Compound & Symmetry & Theory & Result \\
\hline
Y$_{2}$TeS$_{2}$ & P-3m1 & r²SCAN+rVV10 & electron DOS effective mass 1.0 m0; effective DOS N$_{c}$ (T = 300 K) 2.6e+19 cm⁻³; spacing of the two lowest CBs 1.20 eV; effective hole mass 0.49 m0; density of states effective mass of holes 0.46 m0; hole effective density of states (Nv) at 300 K 7.8e+18 cm⁻³ \\
Fe$_{2}$Al$_{5}$ & P6$_{3}$/mmc & r²SCAN & largest spin magnetic moment in an atom-centered sphere 1.89 μB; energy of the lowest competing magnetic order relative to the lowest altermagnetic order -94 meV per magnetic atom \\